DFT results

SrSc2TiO6 (Pmn2_1), Y_Sr defect, substituted fraction x = 1/4 / PBEsol+DMFT / largest local d moment surviving at long times in the paramagnet 0.941 μB / largest unscreened (instantaneous) d-shell local moment 1.349 μB
Cr4AuGeC2 (P-6m2), Sb_Cr defect (site 2 of 2), substituted fraction x = 1/16 / PBEsol+DMFT (remark: doubtful: the result may owe much to the strain of another method's geometry) / largest local d moment surviving at long times in the paramagnet 1.828 μB / largest unscreened (instantaneous) d-shell local moment 2.642 μB